DFT results

Within r2SCAN with half a core hole, an O atom (neighbours Ga at 1.83 Å (which has 4 O), Zn at 1.95 Å (4 O), In at 2.06 Å (5 O); 2.53 Å from the defect) at an O vacancy (charge 0; the missing O was bonded to 1 In and 2 Zn; nearest metals Zn at 1.9 Å, In at 1.9 Å, Zn at 2.3 Å, Ga at 2.8 Å and Ga at 3.0 Å) in amorphous InGaZnO₄ (1 eV broadening, energy scale calibrated to ZnO's measured peak) (remark: not checked against measurements; a learned potential made the glass) is found to have a X-ray absorption cross-section σ at O K-edge peak 1 of 3 of 0.74 Mb, an absolute height of the 2nd of 3 peaks in the oxygen K-edge absorption spectrum of 1.15 Mb and an O K-edge XAS peak height (absolute cross section, 3rd of 3 peaks) of 0.42 Mb.